First-principles data

BBe2CuS4 (I-4, no. 82), temperature: 600, bands: hse06, carriers: holes, doping: 19 | AMSET (r2SCAN's bands fitted to HSE06's, with spin-orbit coupling) | mobility of holes at 600 K by AMSET: 33 cm²/(V s) | mobility of holes at 600 K by AMSET along the second-best axis: 34 cm²/(V s) | share of polar phonons in the pure crystal's scattering of holes at 600 K: 84 % | rate at which polar phonons scatter holes in the pure crystal at 600 K: 56.5 per ps | mobility with 10¹⁹ holes per cm³ at 600 K by AMSET: 22 cm²/(V s) | conductivity with 10¹⁹ holes per cm³ at 600 K by AMSET: 35 S/cm